First-principles data

transition-state theory on r2SCAN+rVV10 gives SiH3Cl adsorbed on adsorbate-free Ge(100) with p(2×2) dimer buckling (slab cell with a surface area of 1.28 nm²) an Arrhenius activation energy Ea,des for desorption of the intact molecule, T = 250 °C of 0.34 eV, a log10 of the attempt frequency for molecular desorption in s⁻¹ at 250 °C of 15.1, a decadic logarithm of the molecular desorption rate constant in s⁻¹ at 150 °C of 11.0, a decadic logarithm of the molecular desorption rate constant in s⁻¹ at 250 °C of 11.8, a decadic logarithm of the molecular desorption rate constant in s⁻¹ at 350 °C of 12.3 and a decadic logarithm of the molecular desorption rate constant in s⁻¹ at 450 °C of 12.7.

scalar-relativistic LDA gives a free pair of neutral aluminum and chlorine atoms (lowest electronic state obtained, classical binary collision, repulsive part of the potential only, energy in the centre-of-mass frame) (remark: not checked against measurements) a cross section for momentum transfer at an energy of 100 eV of 2.99 Å², a cross section for momentum transfer at an energy of 300 eV of 1.56 Å², a cross section for momentum transfer at an energy of 1000 eV of 0.713 Å² and a cross section for momentum transfer at an energy of 3000 eV of 0.291 Å².

r2SCAN ΔSCF on r2SCAN+rVV10 geometries gives a surface Si atom (bonded to 4 O, and to N of the adsorbate; 1.4 Å below the adsorbate-free surface's top heavy atom) beside intact adsorbed Zr(NMe2)4 on amorphous SiO2 with 4.1 OH groups/nm² (θ = 0.69 nm⁻²) (remark: its lab check passed, but had no case like this; one small patch, and a learned potential made the glass; the surface is metastable, as it has a lower form; at best metastable, as a reacted form is lower) a Si 2p3/2 core-level binding energy (CLBE, from the surface's pre-adsorption vacuum level, aligned to one measured peak) of 108.21 eV, a Si 2p3/2 relative binding energy (substrate line set to zero) of -0.65 eV, a Si 2p3/2 initial-state shift vs. the substrate line of -0.22 eV and a final-state contribution to the Si 2p3/2 core-level shift relative to the substrate peak of -0.43 eV.

ωB97X-D3(BJ) gives gaseous NbMe2⁺ (triplet, cation of: dimethylniobium) a Nb–C distance (center to ligand) of 2.066 Å and a C–Nb–C angle of 112 deg.